First-principles data

V_O point defect at the 180° DW on (100) in o-Hf$_{0.5}$Zr$_{0.5}$O$_2$ (Pca2_1), cation layers stacked alternately along c, same tetragonal pattern and aligned polar layers across the wall, defect (q = +2) at nonpolar parent site (0.25, 0.25, 0.25), O site of coordination number 4, one defect for every 51 Å² of wall
functional: PBEsol on r²SCAN+rVV10 geometries
remark: not checked against measurements; the periodic cell distorts the wall's potential step; the wall slides freely from some places; the fixed cell favours places midway through a step; uncorrected for its images' field, which can attract the wall
E$_{bind}$ (defect–wall, positive when attractive): 0.480 eV